Simulation summary

Within LAK on r²SCAN geometries, an O atom (neighbours Ga at 1.87 Å (which has 4 O), In at 2.10 Å (6 O), In at 2.11 Å (6 O); H at 2.11 Å; 2.11 Å from the defect) at interstitial H (charge 0; as H on metal; nearest metals Ga at 1.9 Å, Ga at 2.5 Å, In at 2.7 Å, Ga at 2.7 Å and In at 2.7 Å) in In-Ga-O in the amorphous phase (In:Ga at. ratio 1:1) (remark: a learned potential made the glass; this form is never the stable one in HSE06) is found to have a s-orbital spin population in the atom's PAW sphere of 0.006 electrons and a p-orbital spin population in the atom's PAW sphere of 0.161 electrons. SiH4 on Si-terminated tetragonal MoSi2(112) in the presence of preadsorbed oxygen (12.1 × 10¹⁴ atoms/cm²) (periodic surface cell of 1.24 square nanometres) was studied in rev-vdW-DF2 (remark: the surface itself rearranges; the layer has a lower arrangement that the search missed; may include a further rebuilding of the surface), where its shortest adsorbate-to-substrate H–Si bond distance equals 1.85 angstrom and its r_max(Si–H), adsorbate-internal bonds equals 1.54 angstrom. RuOF4 adsorbed on Ru(0001) was studied in detailed balance with unit sticking on rev-vdW-DF2 (remark: this method missed its lab check on binding energies), where its log10 of the rate constant for desorption in s⁻¹ at 200 °C equals -31.1, its log10 of the rate constant for desorption in s⁻¹ at 300 °C equals -22.7 and its log10 of the rate constant for desorption in s⁻¹ at 400 °C equals -16.8. IrLuSi (space group Pnma) (r²SCAN geometry, b < a < c setting) was studied in DFT (PBEsol), where its mean Fermi velocity vF equals 3.83 ×10⁵ m/s. Within B3LYP-D4/C-PCM, the second transition state in the aqueous cleavage of the Hf-O bond of Hf(OH)3-OAl(OH)2(H2O) (a cluster model of doped or mixed HfO2) by HF with H3O⁺ (3 further explicit waters, etchant at 1 mol/L, its parts already together, a path on which the metal first binds the new group; at this point: Hf-O breaks) is found to have a Hf–O_LG distance (LG: leaving group) of 2.988 angstrom and an abs(ν_imag) of 104 1/cm. A Hf atom (in C3H9HfO3; bonded to 3 O, and to Si of the surface) of the adsorbed product of the step Si-H* + Hf(OMe)4 → Si-Hf(OMe)3* + MeOH on (2×1)-reconstructed Si(100) surface with each dimer atom capped by one H (areal coverage of 0.85 per square nanometer) was studied in r²SCAN ΔSCF on r²SCAN+rVV10 geometries (remark: not checked against measurements; the product may have lower forms; less sure, as electrons probably drifted into a level that the hole pulls down; less sure for a transition metal in a compound), where its core-level Hf 4f7/2 binding-energy shift (relative to Hf bonded to 4 O in gaseous Hf(OMe)4) equals -0.68 eV and its final-state (screening) part of the Hf 4f7/2 shift (relative to Hf bonded to 4 O in gaseous Hf(OMe)4) equals -1.82 eV. the elementary step Al(CH3CH(CH2)CH3)2* + RhCl3* → Al(CH3CH(CH2)CH3)2Cl* + RhCl2* on RhAl(110) with mixed Al/Rh termination was studied in optB88-vdW//rev-vdW-DF2 (remark: this method puts whole depositions too far uphill; an adsorbate has partly split), where its ΔE_rxn (species adsorbed separately) equals -0.88 eV. Within r²SCAN+rVV10//rev-vdW-DF2, CH3CCH3_ad → CH3CCH2_ad + H_ad on TiSi2(021) (C49 phase, Si termination, axes b > c > a) (remark: the same calculation in rev-vdW-DF2 missed its lab check) is found to have an energy barrier for the surface reaction from the adsorbed initial state of 0.49 eV. Within PBE0-D3(BJ), the gas-phase reaction Rh(iPr-amd)(C2H4)2 + NH3 → Rh(NH2)(C2H4)2 + HiPr-amd (iPr-amd: N,N'-diisopropylacetamidinato) is found to have a magnitude of the imaginary frequency at the transition state of 1142 1/cm, a transition-state N-H bond length (bond being broken) of 1.294 angstrom, a transition-state Rh-N bond length (bond being broken) of 3.060 angstrom, a transition-state N-H bond length (bond being formed) of 1.272 angstrom and a transition-state Rh-N bond length (bond being formed) of 2.059 angstrom. Within hybrid DFT (HSE06), an Y-on-Zr substitution in zircon (O4SiZr) (energetically preferred configuration in each charge state) (remark: the supercell may bias an open shell's anisotropy; not checked against measurements) is found to have a change in defect formation energy at -1.5% volumetric strain under hydrostatic deformation, charge state 0 of 198 meV, a change in defect formation energy at +1.5% volumetric strain under hydrostatic deformation, charge state 0 of -198 meV, a strain-induced shift in formation energy under -2% in-plane biaxial strain on (001), charge state q = 0 of 292 meV, a strain-induced shift in formation energy under +2% in-plane biaxial strain on (001), charge state q = 0 of -258 meV, a formation energy at -1% strain under [100] uniaxial stress relative to the unstrained crystal, charge state 0, energetically most favourable orientation of 60 meV and a formation energy at +1% strain under [100] uniaxial stress relative to the unstrained crystal, charge state 0, energetically most favourable orientation of -72 meV. Within LC-ωPBE-D3(BJ)/SMD//B3LYP-D4, the wet-etch step in which aqueous H2F3⁻ breaks the Si-O bond of the SiO2 cluster model Si(OSiH3)(OH)2-OSiH3 (with 3 extra explicit water molecules and 1 M etchant, via an associative route) (remark: this method missed its lab check; the change with temperature is unreliable) is found to have a log10 of the reaction rate per bond in 1/s from the Eyring equation at 80 °C with 1 M etchant of 2.0. Within B3LYP-D4/C-PCM, the aqueous cleavage of the Si-N bond of Si(NH2)F2-NH2 (a cluster model of silicon nitride) by acid hydrolysis with H3O⁺ (3 further explicit waters, etchant at 1 mol/L, associative path) (remark: this method missed its lab check; another path, with a much lower barrier, may be taken instead; ωB97M-V's Si-N barriers are far below those from measured etch rates) is found to have a free energy rise between the two structures that determine the ωB97M-V barrier (25 °C) of 58.9 kJ mol⁻¹. the second transition state in the aqueous cleavage of the Si-Si bond of Si(OH)3-SiH2BH3⁻ (a cluster model of boron-doped silicon) by HF (3 further explicit waters, etchant at 1 mol/L, associative path; at this point: Si-Si breaks and 2 H transfers) was studied in ωB97M-V/SMD//B3LYP-D4, where its Wiberg bond index (WBI) for the Si-Si bond to the departing group equals 0.26, its IAO charge on the central Si atom equals 1.90 e and its IAO partial charge of the leaving silicon atom equals -0.22 e. Within harmonic transition-state theory on r²SCAN+rVV10//rev-vdW-DF2, H atom transfer from adsorbed CH2C to the Al-terminated Al3Ta(110) surface, leaving CHC* (remark: the same calculation in rev-vdW-DF2 missed its lab check on barriers) is found to have a lg(k_fwd/s⁻¹) at 200 °C of 0.5, a lg(k_fwd/s⁻¹) at 300 °C of 2.7, a lg(k_fwd/s⁻¹) at 400 °C of 4.3 and a common logarithm of the rate constant of the back reaction in s⁻¹ per site, at 300 °C and unit coverages of 8.7. Within LAK on r²SCAN geometries, an O atom (of a hydroxyl; neighbours Ga at 1.81 Å (which has 4 O), Zn at 1.98 Å (4 O); H at 0.966 Å; 0.97 Å from the defect) at interstitial H (charge +1; as a hydroxyl; nearest metals Ga at 2.4 Å, Zn at 2.6 Å, Ga at 3.2 Å, In at 3.2 Å and Ga at 3.4 Å) in amorphous InGaZnO4 of low density (4.75 g/cm³) (remark: such values missed their lab check; a learned potential made the glass; includes a lasting rearrangement of the glass; the sign means little, as η is near 1) is found to have a NQCC C_Q for ¹⁷O of -7.35 MHz and an electric-field-gradient (EFG) asymmetry η of 0.95. Within transition-state theory on HSE06-D3(BJ)//r²SCAN+rVV10, tricarbonyl(trimethylenemethane)ruthenium adsorbed on a full inhibitor layer of butylphosphonic acid (bound by BuPO3H2 + OH* → PC4H10O3* + H2O; 3.3 per nm²), less one molecule per cell, on amorphous HfO2 film surface with an areal OH density of 6.7/nm² (10 Pa gas pressure, 1.19 nm² cell) (remark: not checked against measurements; one patch of a glass that a learned potential made; with estimated vibrations) is found to have a log10(θ) at adsorption-desorption equilibrium for the intact molecule, 250 °C, reactions ignored of -5.2. an intermediate of the gas-phase ligand exchange HfF4 + TiCl4 → HfClF3 + TiCl3F (singlet, with both the old and the new bonds) was studied in PW6B95-D3(BJ)//ωB97X-D3(BJ) (remark: not checked against measurements), where its enthalpy relative to the separated reactants at 298 K equals -44.0 kJ mol⁻¹. Within r²SCAN+rVV10 with HSE06 band edges + a hydrogenic model with r²SCAN's band mass, a Na interstitial in AlSb (remark: a lower state may be missing; spin-orbit coupling matters here, and is left out) is found to have a transition level ε(+1/0) measured from the VBM of 1.72 eV and a transition level ε(+1/0) measured down from the CBM of 0.03 eV. A P-on-C substitution next to a vacant Si site in 4H-CSi (space group P6_3mc) (on the hexagonal site of C and the quasi-cubic site of Si, magnetic moment 1 μB at charge -2 and 0 μB at charge -3, metastable configuration at charge -3) was studied in DD-r²SCAN + one-dimensional multiphonon theory with HSE06 coupling (remark: the same atoms are lower as another defect; such values missed their lab check badly, and real capture can be far faster), where its direct multiphonon-emission cross section for conduction-band electron capture at 300 K, q = -2 equals 4.1e-19 cm². the (111) intrinsic stacking fault in a zinc-blende Al0.75In0.25As random alloy (local composition same as the bulk alloy (unsegregated)) was studied in PBEsol on r²SCAN geometries (remark: the same calculation in r2SCAN missed its lab check), where its excess energy of the fault per unit area equals 19.6 mJ/m². Within ωB97M-V//r²SCAN+rVV10, the reaction Zr* + 4 F* + Si(CH3)3(OCH3)(g) → Zr vacancy + ZrF3(OCH3)(g) + SiF(CH3)3(g) at a top Zr atom (originally bonded to 6 F) on β-ZrF4(-111) surface (in-plane supercell area: 1.80 nm2) (remark: r2SCAN+rVV10 missed its lab check on which materials etch) is found to have an overall reaction energy, normalized per atom removed of 2.58 eV. Within HSEsol, a Zn-on-Cu substitution in cuprite Cu2O (energetically preferred configuration in each charge state) (remark: the supercell may bias an open shell's anisotropy; not checked against measurements) is found to have a minimum dE_f/dε over defect orientations for biaxial tensile strain in the (001) plane, charge state 0 of -22 meV/%, a (dE_f/dε_∥)_max over orientations, (001) biaxial strain, tension positive, q = 0 of 5 meV/%, a minimum ∂E_form/∂ε over orientations, uniaxial tension along [110] with lateral relaxation, charge state 0 of -13 meV/% and a highest slope of formation energy vs. tensile strain among defect orientations, uniaxial stress along [110], charge 0 of 6 meV/%. an isolated pair of neutral Ti and Br atoms (lowest electronic state found, relative to the separate atoms) was studied in scalar-relativistic Hartree-Fock (remark: not checked against measurements), where its interatomic potential at 1.2 Å equals 56.23 eV, its interatomic potential at 1.3 Å equals 38.46 eV, its interatomic potential at 1.4 Å equals 25.60 eV, its interatomic potential at 1.5 Å equals 16.78 eV, its interatomic potential at 1.6 Å equals 10.58 eV and its interatomic potential at 1.8 Å equals 3.049 eV. Within LAK ΔSCF on r²SCAN geometries, a Zn atom (neighbours O at 1.89, 1.93 and 2.08 Å; H at 1.72 Å; nearest metal In at 2.93 Å; 1.72 Å from the defect) at an O vacancy holding two H (charge +2; as one H on metal and a hydroxyl; the missing O was bonded to 3 In and 1 Zn; nearest metals Zn at 1.8 Å, In at 2.1 Å, In at 2.4 Å, In at 2.4 Å and Ga at 3.8 Å) in amorphous 2:1:1 indium-gallium-zinc oxide (remark: not checked against measurements; a learned potential made the glass; without the cell's charged background, about 0.2 eV higher per unit of positive charge) is found to have a XPS chemical shift ΔEb of the Zn 2p level relative to its mean in the defect-free film of 0.39 eV.